crystal, case, theory, remark, XPS chemical shift of Hf 4f7/2 from the substrate component [eV], initial-state contribution to the Hf 4f7/2 core-level shift relative to the substrate peak [eV], final-state contribution to the Hf 4f7/2 core-level shift relative to the substrate peak [eV]
amorphous HfO2 with 6.7 OH groups/nm², "surface Hf atom (bonded to 6 O, and to I of the adsorbate; 3.1 Å below the adsorbate-free surface's top heavy atom) beside intact adsorbed SiI4, coverage = 0.84/nm2", r2SCAN ΔSCF on r2SCAN+rVV10 geometries, "its lab check passed, but had no case like this; one small patch, and a learned potential made the glass; at best metastable, as a reacted form is lower; less sure for a transition metal in a compound", 0.40, 0.49, -0.09